At the r²SCAN+rVV10 level, HfWMo2Te8 (C2) (remark: doubtful: the cell and its end members may not have kept one structure) shows an energy of mixing from WMoTe4 and HfMoTe4 in the Cmm2 structure of 25.36 meV/atom.